First-principles data

| Formula | Symmetry | Functional | Density of electronic states g(E) within roughly 0.2 eV on either side of the Fermi level [states/eV per atom] |
|---|---|---|---|
| NbW₂B₆ | R3̄m, rhombohedral | GGA-PBEsol | 0.322 |